According to PBEsol on HSE06 geometries, Mg on Zr's site next to interstitial H in monoclinic ZrO2 in P21/c (charge 0, spin 1/2, about C1 symmetry) (remark: this charge is never the stable one) has a combined contribution of all hydrogen atoms to the net spin magnetisation of 0.00 electrons, a combined contribution of all magnesium atoms to the net spin magnetisation of 0.00 electrons, a combined contribution of all oxygen atoms to the net spin magnetisation of 1.02 electrons and a combined contribution of all zirconium atoms to the net spin magnetisation of -0.03 electrons.